hydrogen interstitial close to the amorphous ZrO$_2$/amorphous Al$_2$O$_3$ interface (amorphous ZrO$_2$ layer, 1.6 Å away from interface 2, bonded to 1 oxygen when the charge is +1 and to 2 zirconium when it is -1) was studied in HSE (remark: one site in one model; a metastable level; the H stays a proton, with its electrons on the stack's own atoms; its depth differs with its charge; this method missed its lab check; includes rebonding), where its vertical level above valence band of amorphous ZrO2 (charge 0 to +1) equals 3.29 eV, its relaxation energy after the vertical transition (charge 0 to +1) equals 1.55 eV and its mass-weighted displacement ΔQ between the charge states (+1/0) equals 8.2 amu^½ Å.